DFT results

HSE gives Zr3Pd4As4 (I-42m) (remark: without LO-TO splitting) a maximum zone-center phonon frequency (no LO-TO splitting) of 241 cm^-1.
rVV10 gives ZrPt3S3Se5 (Pm) a G_H of 22.20 GPa, an E_Hill of 56.60 GPa and a Poisson's ratio (Voigt–Reuss–Hill average) of 0.275.